At the r2SCAN and r2SCAN+rVV10 level, ZnAlSbTe [R3m] (remark: signs depend on the cell's orientation) shows a r33 of -2.77 pm/V, a r22 of 2.15 pm/V, a r13 of 1.79 pm/V and a r51 of 1.77 pm/V.
According to r2SCAN, K₂ZnP₄O₁₂ [Cc] (remark: signs depend on the cell's orientation) has a r33 of -1.12 pm/V, a r13 of 0.71 pm/V, a r42 of 0.55 pm/V, a r21 of 0.31 pm/V, a r51 of 0.27 pm/V and a r53 of -0.25 pm/V.
At the r2SCAN level, lanthanum indate (LaInO₃) [P6₃cm] (remark: signs depend on the cell's orientation) shows a r33 of -1.42 pm/V, a r13 of 0.51 pm/V and a r51 of 0.31 pm/V.
According to r2SCAN and r2SCAN+rVV10, MgHgSe₂ [Cm] (remark: signs depend on the cell's orientation) has a r51 of 3.55 pm/V, a r53 of -3.23 pm/V, a r33 of 2.19 pm/V and a r13 of 1.97 pm/V.